PBEsol, with HSE06's band energies gives Rb3Ag3As2 in R-3m (remark: not converged) a μp ∥ c (uniaxial crystal) of 8 cm² V⁻¹ s⁻¹ and a mobility of holes along the most favourable axis, computed using full matrix elements of 8 cm² V⁻¹ s⁻¹. PBEsol, with HSE06's band energies gives defect chalcopyrite CdIn2Te4 (remark: not converged) a μp ∥ c (uniaxial crystal) of 91 cm² V⁻¹ s⁻¹.